DFT results

r2SCANh predicts that FeTaO4 [I41md] has a volume of 11.0 Å³/atom.